Simulation summary

- NaAlSe2 (I-42d): r2SCAN+D3(BJ) electron effective mass 0.24 m_e
- copper niobium vanadium oxide Cu2NbVO6 (R3), -4.5% [0001] uniaxial strain, lateral dimensions fixed: WC (remark: doubtful) electron effective mass 1.91 m_e
- BeK2SiTeSe3 (P1): PBEsol electron effective mass 1.07 m_e
- C10H24Cu2N4O8 (P-1), pressure: 4 GPa: HSE06+D3(BJ) (remark: not the ground state; doubtful) electron effective mass 6.22 m_e
- magnesium mercury zinc sulfide MgHg2Zn2S5 (C2221): r²SCAN electron effective mass 0.17 m_e
- CdZn5Se4Te2 (P31m), -0.8% (0001) biaxial strain: GLLB-SC electron effective mass 0.11 m_e
- tetragonal WO3 (P4/ncc), +2.4% uniaxial strain along [100]: PBEsol (remark: doubtful) electron effective mass 0.24 m_e [experimental value: unstrained WO3 (P21/c): electron mass = 0.9 m_e (298 K, approximate value)]
- magnesium beryllium zinc telluride MgBe2Zn3Te6 (P3m1): r²SCAN (remark: doubtful) electron effective mass 0.41 m_e